Computed values

- MoWSiGe₃ in Cm, no. 8: DFT (r2SCAN) unit cell dimension a 8.737 Å, unit cell dimension b 3.291 Å, length of lattice vector c 6.592 Å
- Ni₁₂Hf₂P₇ in P6̄, no. 174, point defect W(Hf) (18-fold site), on 1 of 4 sublattice sites: DFT (r2SCAN) energy of substitution 3.49 eV
- Pd₈W in I4/mmm, no. 139, (110) facet, 17.4 Å thin film: DFT (r2SCAN) electronic density of states near the Fermi level (within about 0.2 eV) 0.725 states/eV per atom
- FePd8Ni2 in C2/m: DFT (r2SCAN) volumetric mass density 10.97 g/cm³, average distance from each atom to its closest neighbor 2.637 Å, unit cell dimension a 13.64 Å, unit cell dimension b 3.894 Å, length of lattice vector c 6.077 Å, angle β between the conventional lattice vectors a and c 106.1 deg
- TeI₄ in P1̄, no. 2, point defect S(I) (1-fold site), on 1 of 24 sublattice sites: r2SCAN+D3(BJ) (remark: doubtful: it includes the strain energy of another functional's geometry) energy of substitution 1.73 eV
- MoHfN₂ in Pnma, no. 62, (100) facet, 13.6 Å thin film: DFT (r2SCAN) workfunction 4.44 eV
- MgAuAg3 in Cmcm, (110) surface, 7.9 Å film: DFT (PBEsol) electronic density of states near the Fermi level (within about 0.2 eV) 0.310 states/eV per atom
- Mg4Pd2Sn5 in P2/m: DFT (PBEsol) electronic density of states near the Fermi level (within about 0.4 eV) 0.407 states/eV per atom
- wurtzite CdSe in P6₃mc, no. 186, point defect Cu(Cd), on 1 of 18 sublattice sites: DFT (r2SCAN) unit cell dimension a 4.306 Å, length of lattice vector c 7.058 Å, avg. dopant–NN distance (4 neighbors) 2.436 Å, lattice volume change on a per-atom basis -1.835 %
- ordered Mg₀.₃₇₅Zn₀.₆₂₅S in P3m1, no. 156, point defect Sᵢ⁰, 48-atom host supercell, chemical potentials taken from the elemental phases: hybrid DFT (HSE06) (remark: doubtful: it includes the strain energy of another functional's geometry) E_form 1.88 eV
- WV₆Ge in Pm3̄, no. 200, point defect Mo(W), on 1 of 4 sublattice sites: TM electronic density of states near the Fermi level (within about 0.4 eV) 0.925 states/eV per atom
- Cu₃SbSe₄ in I4̄2m, no. 121, point defect Te(Sb), on 1 of 4 sublattice sites: vdW-DF-cx electronic density of states near the Fermi level (within about 0.4 eV) 0.403 states/eV per atom
- Cd2GaNO2 in Cmc21: SevenNet-l3i5 (machine-learned potential) Hill-averaged shear modulus GH 35.17 GPa, isotropic Young's modulus in the Voigt–Reuss–Hill (VRH) scheme 95.88 GPa, highest Γ-point phonon frequency of the simulation cell 670.0 1/cm, Hill-averaged Poisson ratio 0.363, polycrystalline P-wave velocity 5.098 km s⁻¹, isotropic aggregate VS 2.365 km s⁻¹
- wurtzite-derived ZnSiN₂, point defect Cu(Zn), on 1 of 8 sublattice sites: OFR2 net spin magnetization integrated over the cell 1 μB, max. atomic spin moment ms 0.501 μB
- In₂Hf in I4₁/amd, no. 141, (001) facet, 6.7 Å thin film: MS-B86bl workfunction 3.93 eV
- AlGa₂ZnBa in I4̄m2, no. 119, point defect Alᵢ⁰, 25-atom host supercell, chemical potentials taken from the elemental phases: MACE-MPA-0 (machine-learned potential) E_form 1.88 eV